DFT results

When Pb2FeIrO8 (Cmmm, No. 65) is calculated with r2SCAN, the magnitude of e²qQ/h at the Ir site is 402 MHz and the highest nuclear quadrupole resonance frequency of iridium is 205 MHz. When MgHfIr2 (P4/mmm, No. 123) is calculated with r2SCAN, the magnitude of e²qQ/h at the Hf site is 440 MHz, the highest nuclear quadrupole resonance frequency of hafnium is 94.3 MHz, the iridium electric field gradient (V_zz) is 13.2 ×10²¹ V/m², the asymmetry parameter of the electric field gradient at Ir is 0.41, the magnitude of e²qQ/h at the Ir site is 261 MHz and the highest nuclear quadrupole resonance frequency of iridium is 134 MHz. When CsAuI2Cl2 (P21/c, No. 14) is calculated with r2SCAN+rVV10, the magnitude of e²qQ/h at the Au site is 134 MHz and the highest nuclear quadrupole resonance frequency of gold is 69.4 MHz. We ran r2SCAN+rVV10 on BaAuSbSe3 (P21/m, No. 11) and found that its magnitude of e²qQ/h at the Au site is 113 MHz and its highest nuclear quadrupole resonance frequency of gold is 60.3 MHz.